DFT results

(11-20)-oriented Ge5Si2C surface [P3m1], 9.4 Å thin film by DFT-LDA => ⟨dNN⟩ 2.195 Å, extent of the slab's atomic coordinates along the surface normal 8.506 Å, smallest interatomic separation 1.774 Å
NbMo3S8 [Pmm2] by r²SCAN+D3(BJ) (remark: doubtful) => density of electronic states g(E) within roughly 0.4 eV on either side of the Fermi level 0.224 states/eV per atom